Calculated properties

α-SiO2 (cristobalite) (101) with 4.9 surface Si-CH3 moieties per nm², etch step (*O)3Si(CH3) + HF(g) + NH3(g) → (*O)3SiF + CH4(g) + NH3(g) (HF replacing CH3, with NH3 as the proton's relay), 1.63 nm² surface cell by r2SCAN+rVV10 (remark: charges from the smooth valence density) => q_Bader(reacting Si) at the TS 3.21 e, q_Bader(reacting C) at the TS -0.47 e, q_Bader(reacting F) at the TS -0.87 e, q_Bader(reacting N) at the TS -1.25 e